Calculated properties

Task: estimate the HSE06 result for AlGaSrSe4(100) surface in P4/nbm (thickness t = 11.5 Å).
Answer: E_vac − E_VBM 6.65 eV

Q: What does r2SCAN give for the (001) surface of TiPt2Zn2 in C2/m (8.8 Å film)?
A: The D(E) averaged from about 0.2 eV below to about 0.2 eV above EF is 0.493 states/eV per atom.

Task: estimate the r2SCAN+D3(BJ) result for NbMoSSe3 in Pmm2.
Answer: lattice parameter a 3.357 angstrom, unit-cell edge length b 12.68 angstrom and c-axis length 5.807 angstrom

Q: What does RS-DDH give for Ca2Ga2O5 in Ima2?
A: The theoretical maximum gap around the Fermi energy is 4.959 eV and the theoretical HOMO-LUMO energy gap ΔEHL is 4.959 eV.

Task: estimate the SOGGA result for Li4V4Os4SnPb3 in P-43m.
Answer: isotropic aggregate VS 1.811 km/s and Debye temperature from elastic constants 247.5 K

Q: What does PBEsol give for Al2MoNb in P4mm?
A: The volume is 16.0 Å3/atom.

Q: What does PBEsol give for InGa4ScN6 in Pmm2?
A: The mixing enthalpy with respect to Pmm2 Ga5ScN6 and Pmm2 In5ScN6 is 12.78 meV per atom and the directionally averaged hole effective mass (harmonic mean) is 0.491 m_e.

Task: estimate the r2SCAN result for Cu6PdPt5(001) surface in P2/m (thickness t = 13.0 Å).
Answer: E_vac − EF 5.27 eV

Task: estimate the r2SCAN result for the (110) surface of Ba2SrCa in P4mm (16.9 Å film).
Answer: mean NN distance 4.056 angstrom, height difference between the highest and lowest nuclei in the film 14.10 angstrom and shortest nearest-neighbor distance 3.939 angstrom

Q: What does r2SCAN give for a neutral cadmium monovacancy (VCd) in CdBeSe2 in P-4m2 (simulation box of 32 atoms)?
A: The average outward displacement of the defect's nearest neighbors is -0.163 angstrom and the maximum change in position of a host atom is 0.312 angstrom.

Task: estimate the HSE06 result for a neutral Li vacancy (site 2 of 3) in Li3VOF5 in P1 (30-atom cell).
Answer: theoretical maximum gap around the Fermi energy 1.938 eV, theoretical HOMO-LUMO energy gap ΔEHL 0.096 eV, net magnetic moment of the simulation cell (spin only) 2 μB and maximum spin magnetic moment on a single atom 0.802 μB

Task: estimate the PBEsol+DMFT result for indium-site tin (SnIn) in InPd6Mo in P4/mmm (1 out of 4).
Answer: largest screened d-shell local moment in the paramagnetic phase 0.954 μB and largest instantaneous d-electron local moment 2.058 μB

Task: estimate the OFR2 result for In2ZnZr3(110) surface in P4/mmm (thickness t = 8.7 Å).
Answer: E_vac − EF 3.84 eV

Q: What does HSE06 give for MgLa2Zn3In4 in C222?
A: The D(E) averaged from about 0.4 eV below to about 0.4 eV above EF is 0.287 states/eV per atom.

Q: What does r2SCAN give for boron-site silicon (SiB) in GaCrB2O6 in R-3 (1 out of 8)?
A: The net magnetic moment of the simulation cell (spin only) is 13 μB and the maximum spin magnetic moment on a single atom is 3.336 μB.

Q: What does r2SCAN give for Hf substituting for La in LaPd2Au in Pmma (1 in 8)?
A: The lattice parameter a is 5.435 angstrom, the unit-cell edge length b is 4.353 angstrom, the c-axis length is 6.829 angstrom, the mean dopant–neighbour distance over the 13 closest atoms is 3.173 angstrom and the volume change per atom is -1.941 %.